Q: What does r²SCAN give for vanadium (V) (Im-3m) (tensile loading in the [111] direction, uniaxial stress state)?
A: The tensile modulus at low strain is 39 GPa.

Task: estimate the r²SCAN result for cobalt monosilicide (CoSi) (P213) (B20 structure, uniaxial tension along [110]).
Answer: tensile modulus at low strain 341 GPa

Q: What does r²SCAN give for RhAl (Pm-3m) (in tension along [100], other stresses relaxed)?
A: The tensile modulus at low strain is 291 GPa.

Task: estimate the r²SCAN result for platinum (Pt) (Fm-3m) (tensile loading in the [111] direction, uniaxial stress state) (remark: a lower, probably false magnetic state was set aside).
Answer: tensile modulus at low strain 145 GPa

Task: estimate the r²SCAN result for strontium fluoride (SrF2) (Fm-3m) (fluorite structure, uniaxial tension along [110], all other stress components relaxed).
Answer: tensile modulus at low strain 89 GPa

Q: What does PBEsol give for cobalt (Co) (P63/mmc) (tensile loading in the [2-1-10] direction, uniaxial stress state)?
A: The tensile modulus at low strain is 318 GPa.

Task: estimate the r²SCAN result for barium zirconate (BaZrO3) (Pm-3m) (cubic perovskite, uniaxial tension along [100], lateral stresses relaxed).
Answer: tensile modulus at low strain 284 GPa

Q: What does r²SCAN give for NbAl3 (I4/mmm) (D022 structure, in compression along [001], other stresses relaxed)?
A: The tensile modulus at low strain is 279 GPa.

Task: estimate the r²SCAN result for vanadium trialuminide (VAl3) (I4/mmm) (D0₂₂, uniaxial tension along [001], other stresses relaxed).
Answer: tensile modulus at low strain 271 GPa

Task: estimate the r²SCAN result for niobium disilicide (NbSi2) (P6222) (C40-type, [0001] tensile loading, transverse and shear stresses relaxed).
Answer: tensile modulus at low strain 424 GPa

Q: What does r²SCAN give for IrAl3 (P63/mmc) (Na3As structure, under uniaxial tensile stress along [0001])?
A: The tensile modulus at low strain is 358 GPa.